First-principles data

At the r2SCAN+U level, Na2InNpCl6 (space group R3, no. 146) shows a first-neighbor distance r(Na–Cl) of 2.75 Å, a first-neighbor distance r(Np–Cl) of 2.76 Å and a first-neighbor distance r(In–Cl) of 3.10 Å. At the DFT (r2SCAN) level, Cu4GaP10 (space group R3m, no. 160) shows a shortest P–P distance of 2.17 Å, a first-neighbor distance r(Cu–P) of 2.20 Å and a first-neighbor distance r(Ga–P) of 2.51 Å. According to r2SCAN+U, Gd3Fe4CmO12 (space group Pm, no. 6) has a first-neighbor distance r(Fe–O) of 2.01 Å, a first-neighbor distance r(Gd–O) of 2.28 Å and a Cm–O nearest-neighbor distance of 2.32 Å. At the DFT (r2SCAN) level, Ba2CaNpO6 (space group P21/c, no. 14) shows a first-neighbor distance r(Np–O) of 2.07 Å, a first-neighbor distance r(Ca–O) of 2.32 Å and a first-neighbor distance r(Ba–O) of 2.70 Å.